{"compound": "one Sn interstitial in carbon-doped oxide (SiCOH) with one in four bridges being CH2", "system": "defect charge +2, EF at mid-gap, mean over cells (lowest-energy site in each)", "method": "PBEsol on r2SCAN geometries", "remark": "not checked against measurements; the glass is a bond-switching model", "formation energy in the Sn-rich limit (bulk Sn reference) [eV]": 3.88, "E_sol (ref. free Sn atom) [eV]": 0.31}
{"compound": "W2C (tungsten hemicarbide)", "space_group": "P-31m", "system": "Ru at an interstitial site (Ru_{i})", "method": "RPBE on r2SCAN geometries", "remark": "not checked against measurements", "Ru defect formation energy (reference: elemental bulk Ru) [eV]": 5.00}
{"compound": "V2N (divanadium nitride)", "space_group": "P-31m", "system": "W at the vanadium position (W_{V})", "method": "PBEsol on r2SCAN geometries", "remark": "not checked against measurements", "heat of solution of tungsten (references: bulk W and bulk V) [eV]": 1.28}
{"compound": "Ti (titanium)", "space_group": "P6_3/mmc", "system": "O at a vacancy trap site, O adjacent to 5 Ti, relative to the vacancy-free host and O2 gas", "method": "r²SCAN", "remark": "not checked against measurements; a site further from the vacancy may bind it more", "E_sol (no ZPE) [eV]": -3.70, "E_sol (with ZPE) [eV]": -3.67}
{"compound": "amorphous SiO2 (low density)", "system": "one CH4 molecule, energetically preferred site in one glass model, centered 3.45 Å from the nearest atom of the unperturbed network, closest approach H–O at 2.72 Å", "method": "PBE0-D3(BJ) on r2SCAN+rVV10 geometries", "remark": "not checked against measurements; the glass is a bond-switching model", "gas insertion energy E_ins (w.r.t. the free gas, negative for binding) [eV]": -0.32}
{"compound": "Ta", "space_group": "Im-3m", "system": "interstitial Ru", "method": "r²SCAN", "remark": "not checked against measurements", "Ru defect formation energy (reference: elemental bulk Ru) [eV]": 2.92}
{"compound": "amorphous SiO2 with one OH group to six Si (modelled as Si36O75H6)", "system": "one He atom, at one cell's lowest site, centred 2.98 Å from the nearest atom of the undisturbed glass, closest contact He to O 2.98 Å", "method": "PBE0-D3(BJ) on r2SCAN+rVV10 geometries", "remark": "not checked against measurements; the glass is a bond-switching model", "gas insertion energy E_ins (w.r.t. the free gas, negative for binding) [eV]": -0.05}
{"compound": "Ta4N5", "space_group": "I4/m", "system": "Cu at the Ta position (Cu_{Ta})", "method": "r²SCAN", "remark": "not checked against measurements", "heat of solution of copper (references: bulk Cu and bulk Ta) [eV]": 3.31}